DFT results

r2SCAN+rVV10 predicts that orthorhombic CsPbBr3 (Pnma) has an electron mass (along c) of 0.32 m_e, an electron mass (along a) of 0.35 m_e and an electron mass (along b) of 0.59 m_e.
r2SCAN+rVV10 predicts that monoclinic VFr2TeSe2 (No. 12) has an electron mass (at 21° from the normal to the ab plane) of 3.1 m_e, an electron mass (at 2° from [10−1]) of 6.5 m_e and an electron mass (along b) of 16 m_e.